First-principles data

RPBE//rev-vdW-DF2 run on Cu(dmap)2 adsorbed on Al-terminated θ-CuAl2(001) precovered with 21.9 Cu per nm², 1.83 nm² cell, dmap: 1-dimethylamino-2-propoxide (remark: the same calculation in rev-vdW-DF2 missed its lab check on clean surfaces; the surface itself rearranges; a bond is so stretched that an adsorbate may be little more than its pieces; the layer has a lower arrangement that the search missed; the layer is metastable; it binds differently on the clean surface) finished: ΔE_ads relative to the clean surface (positive = weaker adsorption) = 0.86 eV
optB88-vdW//rev-vdW-DF2 run on CH2 adsorbed on Ru(0001) precovered with 1.9 (EtCp) per nm², 1.59 nm² cell (remark: the same calculation in rev-vdW-DF2 missed its lab check on clean surfaces; the clean surface's cell may differ in width) finished: ΔE_ads relative to the clean surface (positive = weaker adsorption) = 0.09 eV
optB88-vdW//rev-vdW-DF2 run on MoCl4 adsorbed on Mo(110) precovered with 10.7 H per nm², 1.12 nm² cell (remark: the same calculation in rev-vdW-DF2 missed its lab check on clean surfaces; it may split as it lands; an adsorbed state may be short-lived) finished: ΔE_ads relative to the clean surface (positive = weaker adsorption) = 1.33 eV
optB88-vdW//rev-vdW-DF2 run on hydrogen adatom on the (111) face of iridium with a pre-existing adlayer of 3.1 2,4-pentanedionate ligands per nm², 1.61 nm² cell, acac: acetylacetonate (remark: the same calculation in rev-vdW-DF2 missed its lab check on clean surfaces; the layer rearranges into a lower form than its reference; the search may have missed a lower arrangement of the layer; the clean surface's cell may differ in width) finished: ΔE_ads relative to the clean surface (positive = weaker adsorption) = 0.16 eV